Simulation summary

An ordered alloy with Be on 1 of 8 In sites in indium phosphide (InP) [F-43m, #216] (neutral In7BeP8 cell of symmetry F-43m, in shear on (111) along [11-2], other stresses relaxed) was studied in DFT-r2SCAN (remark: on a k-mesh that may miss the band edges), where its theoretical Eg at a shear strain of 0% (highest filled to lowest empty state, 0 if the solute contributes carriers) equals 0.00 eV, its theoretical Eg at a shear strain of 1.4% (highest filled to lowest empty state, 0 if the solute contributes carriers) equals 0.00 eV, its theoretical Eg at a shear strain of 3.5% (highest filled to lowest empty state, 0 if the solute contributes carriers) equals 0.00 eV, its theoretical Eg at a shear strain of 7% (highest filled to lowest empty state, 0 if the solute contributes carriers) equals 0.00 eV, its theoretical Eg at a shear strain of 10.5% (highest filled to lowest empty state, 0 if the solute contributes carriers) equals 0.00 eV and its theoretical Eg at a shear strain of 14% (highest filled to lowest empty state, 0 if the solute contributes carriers) equals 0.00 eV.
Within DFT-r2SCAN, cleavage through a sheet of Cd on Al sites in the (10-10) plane of AlN [P63mc] (wurtzite structure, 1.62 Cd per nm² or 1 per 4 primitive cells of the plane, neutral cell, cut between atomic planes 1.79 Å apart, with Al and N outermost on both sides) (remark: on a k-mesh that may miss the band edges) is found to have a theoretical Eg with the two halves rigidly pulled apart by 0.25 Å of 0.40 eV, a theoretical Eg with the two halves rigidly pulled apart by 0.45 Å of 0.50 eV, a theoretical Eg with the two halves rigidly pulled apart by 0.65 Å of 0.47 eV, a theoretical Eg with the two halves rigidly pulled apart by 0.9 Å of 0.40 eV, a theoretical Eg with the two halves rigidly pulled apart by 1.4 Å of 0.30 eV and a theoretical Eg with the two halves rigidly pulled apart by 2.2 Å of 0.34 eV.
BN [P63mc] (wurtzite structure, in shear on (0001) along [1-100], other stresses relaxed) was studied in HSE06 on r2SCAN geometries (remark: past the first instability in r2SCAN; on a coarse k-mesh that may miss the band edges), where its band gap at the r2SCAN maximum stress equals 4.04 eV.
Within r2SCAN+rVV10, cleavage on the (10-10) plane of ZrS2 [P-3m1] (1T polytype, cut between atomic planes 1.06 Å apart, with S outermost on both sides) (remark: on a k-mesh that may miss the band edges) is found to have a theoretical band gap at large rigid separation of 1.24 eV.